[r2SCAN on HSE06 geometries] aluminum nitride, O_N-Ti_Al complex, charge 0, spin 1, about Cs symmetry, nucleus: Al with 3 N at 1.85 to 1.88 Å and 1 O at 1.86 Å, 3.18 Å from the atom with the most spin, mean of 2 alike: ²⁷Al nuclear quadrupole coupling constant (NQCC) = 9.25 MHz, Voronoi atomic spin population ρ = 0.007 electrons
[DD-PBE0 on HSE06 geometries] alpha-Al2O3 (R-3c), Re on Al's site, charge +1, spin 3/2, about C3 symmetry, nucleus: Al with 6 O at 1.85 to 1.97 Å, 3.3 Å from the atom with the most spin, mean of 3 alike: ²⁷Al nuclear quadrupole coupling constant (NQCC) = 1.81 MHz, Voronoi atomic spin population ρ = 0.005 electrons